compound, symmetry, case, theory, remark, result
Ta(110) substrate with a pseudomorphic Co coating, -, 3 atomic layers thick, r2SCAN+rVV10, -, work function 4.21 eV; shortest distance from the first layer to substrate Ta 2.56 Å; Bader charge per atom of the first layer -0.33 e; magnitude of the top layer's Hirshfeld spin moment per atom 2.13 μB; top layer's d-band centre relative to the Fermi level -1.89 eV
TiIr, P4/mmm, r2SCAN structure, r2SCAN + spin-orbit coupling, the lattice has imaginary phonons at 295 K in one or more functionals, mean Fermi velocity 5.17 ×10⁵ m/s
vacuum-separated HfO2 (110) slab containing 16 cation layers and constructed from the monoclinic structure (space group P21/c), -, zero adsorbate coverage, r2SCAN+rVV10, not checked against measurements, "mean cation Bader charge in cation layer 1 (counted from the surface, mean of both faces) 2.58 e; mean cation Bader charge in cation layer 2 (counted from the surface, mean of both faces) 2.63 e; mean cation Bader charge in cation layer 3 (counted from the surface, mean of both faces) 2.65 e; mean cation Bader charge in cation layer 4 (counted from the surface, mean of both faces) 2.65 e; mean cation Bader charge in cation layer 5 (counted from the surface, mean of both faces) 2.65 e; mean cation Bader charge in cation layer 6 (counted from the surface, mean of both faces) 2.65 e"
α-cristobalite SiO2 (101) with silanol number α_OH = 4.9 nm⁻² (single silanols), -, "C atom (in C4H8O; bonded to 3 H and C) of reacted butanal (turned into C4H9O2 (with OH from the slab, on Si)), θ = 0.61 nm⁻²", PBEsol ΔSCF on r2SCAN+rVV10 geometries, not checked against measurements; other products may be lower, core-level C 1s binding-energy shift (relative to C bonded to 3 H and C in gaseous butanal) -0.70 eV
hafnon (HfSiO4), -, "V_Si center, charge -2, spin 1, about C2 symmetry, nucleus: Si with 4 O at 1.62 to 1.63 Å, 3.4 Å from the atom with the most spin, mean of 2 alike", HSE06, this charge is never the stable one; the isotropic part lacks core polarization, isotropic ²⁹Si hyperfine coupling a 0.18 MHz; axial ²⁹Si hyperfine coupling b (A∥ = a + 2b) -0.25 MHz
clean (10-10) face of AlN, -, "reaction GaCl3(g) → GaCl2* + Cl* (dissociative adsorption; GaCl2 goes to the N atom and Cl to the Al atom) at two bonded surface atoms (bare Al and bare N), cell cross-section 1.23 nm² parallel to the surface", ωB97M-V//r2SCAN+rVV10, r2SCAN+rVV10 missed its lab check on barriers; a higher saddle may lie on the way; the saddle covers only a later part of the step; the saddle may be that of another motion, activation barrier (from the adsorbed state) 0.09 eV; transition-state energy (relative to the separated reactants) -3.91 eV; reverse barrier 0.26 eV
gas-phase proton-transfer reaction Zn(C2H5)2 + N2H4 → Zn(NH2NH)(C2H5) + C2H6, -, -, transition-state theory with Eckart tunneling on CCSD(T)//ωB97X-D3(BJ), "the same calculation in ωB97M-V missed its lab check on rates; its basis overbinds saddles with such heavy atoms, so the barrier is probably too low", "log10 of the rate constant in cm³ molecule⁻¹ s⁻¹ (100 °C, high-pressure limit) -26.5; log10 of the rate constant in cm³ molecule⁻¹ s⁻¹ (200 °C, high-pressure limit) -24.2; log10 of the rate constant in cm³ molecule⁻¹ s⁻¹ (300 °C, high-pressure limit) -22.5; log10 of the rate constant in cm³ molecule⁻¹ s⁻¹ (400 °C, high-pressure limit) -21.3"
wurtzite AlN co-doped with Zn (8.33% of cation sites) and Si (8.33% of cation sites), -, "Al40Zn4Si4N48 SQS (one configuration), (0001) film strained biaxially by -1%, homogeneous +P to -P or reverse switching through the layered hexagonal structure", r2SCAN+rVV10, -, volume per cation site (at the transition state) 18.54 Å³; c/a ratio (at the transition state) 1.480; calculated band gap (at the transition state) 3.8 eV
gas-phase reaction WF6(NHMe2) → WF6 + HNMe2, -, -, a collision-limit estimate on PBE0-D3(BJ), not checked against measurements; at the collision or kT/h limit, log10 of an upper bound on the high-pressure rate constant in s⁻¹ (300 °C) 13.1
CuAu-type In0.5Ga0.5As, -, "nearest-neighbor V_In–H_i pair, ordered alloy, lowest-energy configuration for each charge state", HSE06, not checked against measurements, transition level above valence band (-1/-2) 0.44 eV; pressure coefficient of the transition level's height above the valence band (-1/-2) 2 meV/GPa; pressure coefficient of the transition level's depth below the conduction band (-1/-2) 101 meV/GPa
surface reaction Mo(NH3)(CO)5(ads) → Mo(NH3)(CO)4(ads) + CO(ads) on Mo/N-terminated β-Mo2N(001), -, -, r2SCAN+rVV10//rev-vdW-DF2, the same calculation in rev-vdW-DF2 missed its lab check; an earlier saddle may be higher; the saddle is mainly another motion than the bond's breaking, activation barrier from the adsorbed reactant 0.57 eV
Ru3La2Ge5, Ibam, "r2SCAN-relaxed structure, c < a < b", LAK, -, "product ρλ of resistivity and mean free path (constant mean free path, along a) 78.6 ×10⁻¹⁶ Ω m²; product ρλ of resistivity and mean free path (constant mean free path, along b) 155 ×10⁻¹⁶ Ω m²; product ρλ of resistivity and mean free path (constant mean free path, along c) 53.7 ×10⁻¹⁶ Ω m²; product ρλ of resistivity and mean free path (constant mean free path, from the conductivity's mean over directions) 79.3 ×10⁻¹⁶ Ω m²"
wurtzite GaN co-doped with Zn (4.17% of cation sites) and Zr (4.17% of cation sites), -, "relaxed lattice parameters and positions (zero stress), one Ga44Zn2Zr2N48 SQS, no configurational averaging", r2SCAN+rVV10, -, mean Born effective charge of N (perpendicular to c) -2.67 e; mean Born effective charge of N (along c) -2.82 e
Mn + Sb system (two neutral atoms in free space), -, "state: lowest found, energy reference: free atoms", scalar-relativistic PBE0, not checked against measurements, interaction energy (2.2 Å apart) -0.476 eV; interaction energy (2.4 Å apart) -0.983 eV
H-Si(110) surface with each top Si atom singly terminated, -, "etch step (*Si)(*SiH)2SiCl + H2O(g) → (*Si)(*SiH)SiCl(OH) + *SiH2 (H2O breaking the Si-Si chain bond), computational cell spanning 1.25 nm² in the surface plane", r2SCAN+rVV10, not checked against measurements, adsorption energy before reaction (negative if bound) -0.19 eV; reaction energy (from the separated reactants to the product) 0.54 eV
clean (110) surface of RuAl, -, surface Ru atom (bonded to 6 Al and 4 Ru; level with the surface's top heavy atom; one of 8 alike), RPBE ΔSCF on r2SCAN+rVV10 geometries, "its lab check passed, but had no case like this", core-level Ru 3d5/2 binding-energy shift (relative to the substrate's own line) -0.14 eV
gas-phase dissociative ionization e⁻ + SiF2(SMe) → SiF2⁺ + SMe + 2 e⁻, -, -, ωB97M-V//ωB97X-D3(BJ), not checked against measurements, thermochemical threshold energy at 0 K 12.24 eV
S + Se system (two neutral atoms in free space), -, "state: lowest found, energy reference: free atoms", scalar-relativistic LDA, not checked against measurements, interaction energy (1.8 Å apart) -4.296 eV; interaction energy (2 Å apart) -5.309 eV
4H-SiC(0001) with 1 ML of OH (one atop each surface Si), -, "reaction O-H* + HfCl4 → O-HfCl3* + HCl, lateral cell area 0.98 nm², under 10 Pa of gas", transition-state theory on rev-vdW-DF2//r2SCAN+rVV10, this method missed its lab check on sticking probabilities; an unconfirmed saddle; on the hexagonally stacked one of this polytype's two terraces; with estimated vibrations, "log10 of the net rate per site in s⁻¹, ignoring competing reactions (150 °C) 4.1; log10 of the net rate per site in s⁻¹, ignoring competing reactions (250 °C) 4.0; log10 of the net rate per site in s⁻¹, ignoring competing reactions (350 °C) 3.6; log10 of the net rate per site in s⁻¹, ignoring competing reactions (450 °C) 3.2"
gas-phase reaction InMe2(CH2tBu) → InMe2 + CH2tBu, -, -, a collision-limit estimate on ωB97M(2)//PBE0-D3(BJ), not checked against measurements, log10 of an upper bound on the high-pressure rate constant in s⁻¹ (200 °C) -8.9; log10 of an upper bound on the high-pressure rate constant in s⁻¹ (300 °C) -3.9; log10 of an upper bound on the high-pressure rate constant in s⁻¹ (400 °C) -0.3
interstitial H in a non-crystalline In-Ga-Zn mixed oxide (In:Ga:Zn = 5:1:3 by moles of metal), -, "site-averaged, Fermi level at the conduction band minimum (n-type limit), ½H2 reference", DD-PBE0, a learned potential made the glass; not checked against measurements, "formation energy (charge +1) -0.73 eV; formation energy (charge -1, counting only the hydride at -1) 1.08 eV"
isolated slab of 5 cation layers cleaved from bulk rutile TiO2 (P42/mnm) along the (001) plane, -, zero adsorbate coverage, r2SCAN+rVV10, not checked against measurements; the k-mesh can miss a band edge, ionisation energy (mean of both faces) 6.14 eV; electron affinity (mean of both faces) 3.91 eV; calculated band gap (counting any surface states) 2.2 eV
monoclinic (P21/c) Hf0.5Zr0.5O2 where Al and Ga occupy 6.25% and 6.25% of the cation sites and compensating vacancies occupy 3.12% of the O sites, -, "relaxed lattice parameters and positions (zero stress), one Hf14Zr14Al2Ga2O62 SQS, no configurational averaging", LDA, -, mean static permittivity (at fixed strain) 17.7; lowest principal static permittivity (at fixed strain) 15.4; middle principal static permittivity (at fixed strain) 18.0; highest principal static permittivity (at fixed strain) 19.6
amorphous In-Ga-Zn-O (In:Ga:Zn = 1:4:1), -, "Ga atom (bonded to 4 O; 3.86 Å from the defect) at interstitial H (charge -1; as H on metal; nearest metals In at 1.9 Å, In at 2.0 Å, Zn at 2.8 Å, In at 2.9 Å and Ga at 3.2 Å)", HSE06 on r2SCAN geometries, such values missed their lab check; a learned potential made the glass; usually not the lowest form at this charge, quadrupole coupling C_Q of ⁷¹Ga 16.3 MHz